DFT results

With DFT (PBEsol), we obtain for Sn4Co2Pd (#166) a volume of 18.5 Å^3/atom.

Calculations on strontium sulphide (#221) (at 3 GPa) with rSCAN yield a hole effective mass (harmonic mean over directions) of 0.427 m0.